La3BS6 (space group Cmc21, no. 36); DFT (r2SCAN); rms displacement at 298 K (S, a): 0.100 Å; rms displacement at 298 K (S, b): 0.104 Å; rms displacement at 298 K (S, c): 0.096 Å
MgZnS2 (space group Pna21); DFT (r2SCAN); rms displacement at 298 K (Mg, a): 0.108 Å; rms displacement at 298 K (Mg, b): 0.107 Å; rms displacement at 298 K (Mg, c): 0.113 Å; rms displacement at 298 K (Zn, a): 0.107 Å; rms displacement at 298 K (Zn, b): 0.107 Å; rms displacement at 298 K (Zn, c): 0.109 Å
Mo4UNa4O16 (space group I41/a, no. 88); r²SCAN+U; rms displacement at 298 K (O, c): 0.115 Å; rms displacement at 298 K (O, perpendicular to c): 0.118 Å
SrNb8O14 (space group Pbam); DFT (r2SCAN); rms displacement at 298 K (Sr, a): 0.097 Å; rms displacement at 298 K (Sr, b): 0.115 Å; rms displacement at 298 K (Sr, c): 0.140 Å; rms displacement at 298 K (Nb, a): 0.056 Å; rms displacement at 298 K (Nb, b): 0.052 Å; rms displacement at 298 K (Nb, c): 0.052 Å
potassium orthophosphate (space group Pnma, no. 62); DFT (r2SCAN); rms displacement at 298 K (O, a): 0.131 Å; rms displacement at 298 K (O, b): 0.135 Å; rms displacement at 298 K (O, c): 0.142 Å
CrLa6Ge2S14 (space group P1, no. 1); DFT (r2SCAN); rms displacement at 298 K (Ge, a): 0.077 Å; rms displacement at 298 K (Ge, b): 0.090 Å; rms displacement at 298 K (Ge, c): 0.092 Å; rms displacement at 298 K (S, a): 0.096 Å; rms displacement at 298 K (S, b): 0.095 Å; rms displacement at 298 K (S, c): 0.097 Å
NiZnO2 (space group R-3m, no. 166); r²SCAN+U; rms displacement at 298 K (Zn, c): 0.072 Å; rms displacement at 298 K (Zn, perpendicular to c): 0.071 Å; rms displacement at 298 K (Ni, c): 0.063 Å; rms displacement at 298 K (Ni, perpendicular to c): 0.063 Å; rms displacement at 298 K (O, c): 0.073 Å; rms displacement at 298 K (O, perpendicular to c): 0.073 Å
Hf3Ba4O10 (space group I4/mmm, no. 139); DFT (r2SCAN); rms displacement at 298 K (Ba, c): 0.076 Å; rms displacement at 298 K (Ba, perpendicular to c): 0.084 Å; rms displacement at 298 K (Hf, c): 0.058 Å; rms displacement at 298 K (Hf, perpendicular to c): 0.053 Å; rms displacement at 298 K (O, c): 0.091 Å; rms displacement at 298 K (O, perpendicular to c): 0.096 Å